| Compound | Case | Functional | Remark | Switching barrier [meV per 5-atom cell] |
|---|---|---|---|---|
| ML α-In2Se3 | under +1% biaxial strain, homogeneous polarization switching with fixed lattice constants | GGA-PBEsol | not checked against measurements | 50.74 |
| monolayer Ga2Se3 in the α-In2Se3 structure | under +2% biaxial strain, homogeneous polarization switching with fixed lattice constants | GGA-PBEsol | not checked against measurements | 58.82 |